{"compound": "hexagonal tantalum diboride (TaB₂)", "space_group": "P6/mmm", "system": "O bound to the B vacancy, O next to 1 B", "method": "r2SCAN+rVV10 on rescaled r2SCAN geometries", "remark": "not checked against measurements; the real crystal is probably full of vacancies, unlike this ideal one", "binding energy of interstitial oxygen to the vacancy excluding ZPE (positive for attraction) [eV]": 0.57, "vacancy trap binding energy for the oxygen interstitial (attraction positive, r2SCAN ZPVE included) [eV]": 0.59}
{"compound": "cubic titanium(IV) carbide (TiC)", "space_group": "Fm-3m", "system": "O bound to the C vacancy, O next to 6 Ti", "method": "r2SCAN+rVV10 on rescaled r2SCAN geometries", "remark": "not checked against measurements", "binding energy of interstitial oxygen to the vacancy excluding ZPE (positive for attraction) [eV]": 4.32, "vacancy trap binding energy for the oxygen interstitial (attraction positive, r2SCAN ZPVE included) [eV]": 4.32}
{"compound": "hexagonal tantalum disilicide (TaSi₂)", "space_group": "P6₂22", "system": "O bound to the Si vacancy, O next to 1 Si", "method": "RPBE on rescaled r2SCAN geometries", "remark": "not checked against measurements", "binding energy of interstitial oxygen to the vacancy excluding ZPE (positive for attraction) [eV]": 1.65, "vacancy trap binding energy for the oxygen interstitial (attraction positive, r2SCAN ZPVE included) [eV]": 1.66}